First-principles data

[r²SCAN on HSE06 geometries] MgO (#225), F_O-Ti_Mg pair, charge 0, spin 3/2, about Cs symmetry, nucleus: O with 6 Mg at 2.09 to 2.14 Å, 4.58 Å from the atom with the most spin, mean of 2 alike: ¹⁷O quadrupolar coupling constant CQ = 0.41 MHz, Voronoi atomic spin population ρ = 0.002 electrons
[DD-PBE0 on HSE06 geometries] ferroelectric orthorhombic HfO2, Mg_Hf-Si_Hf pair, charge -3, spin 1/2, about C1 symmetry, nucleus: O with 1 Si at 1.68 Å and 2 Hf at 2.17 to 2.21 Å, 1.68 Å from the atom with the most spin (remark: the electron may be partly the host's own; the sign means little, as η is near 1): ¹⁷O quadrupolar coupling constant CQ = 3.09 MHz
[PBEsol on HSE06 geometries] sapphire (Al2O3), point defect Ta_i, charge +2, spin 1/2, about Ci symmetry, nucleus: O with 4 Al at 1.88 to 2.20 Å and 1 Ta at 2.11 Å, 2.11 Å from the atom with the most spin, mean of 2 alike (remark: this charge is never the stable one; the sign means little, as η is near 1): ¹⁷O quadrupolar coupling constant CQ = -1.11 MHz
[r²SCAN on HSE06 geometries] α-quartz SiO2 (P3221), Ge on Si's site next to Hf on Si's site, charge -1, spin 1/2, about C1 symmetry, nucleus: O with 1 Ge at 1.79 Å and 1 Hf at 1.92 Å, 1.79 Å from the atom with the most spin (remark: a lower, rearranged state exists): ¹⁷O quadrupolar coupling constant CQ = -3.62 MHz, Voronoi atomic spin population ρ = 0.025 electrons
[r²SCAN on HSE06 geometries] monoclinic ZrO2, point defect Pd_Zr, charge +1, spin 1/2, about C1 symmetry, nucleus: O with 3 Zr at 2.05 to 2.21 Å, 2.76 Å from the atom with the most spin (remark: a lower, rearranged state exists; the sign means little, as η is near 1): ¹⁷O quadrupolar coupling constant CQ = 1.15 MHz
[DFT-HSE06] zircon-type ZrSiO4, P_Si-P_Si pair, charge +1, spin 1/2, about Cs symmetry, nucleus: O with 1 Si at 1.61 Å and 2 Zr at 2.18 to 2.21 Å, 2.18 Å from the atom with the most spin (remark: this charge is never the stable one; the sign means little, as η is near 1): ¹⁷O quadrupolar coupling constant CQ = 2.78 MHz, EFG asymmetry parameter η = 0.97
[r²SCAN on HSE06 geometries] tetragonal GeO2, point defect Ru_Ge, charge +1, spin 3/2, about D2h symmetry, nucleus: O with 3 Ge at 1.87 to 1.92 Å, 4.41 Å from the atom with the most spin, mean of 8 alike: ¹⁷O quadrupolar coupling constant CQ = 7.77 MHz, Voronoi atomic spin population ρ = 0.004 electrons
[DD-PBE0 on HSE06 geometries] HfZrO4 (Pc), La on Zr's site next to W on Hf's site, polar orthorhombic phase, Hf and Zr in alternate (001) planes, charge -3, spin 1, about C1 symmetry, nucleus: O with 1 Hf at 2.02 Å, 1 W at 2.10 Å and 1 La at 2.40 Å, 2.1 Å from the atom with the most spin (remark: the sign means little, as η is near 1): ¹⁷O quadrupolar coupling constant CQ = -2.29 MHz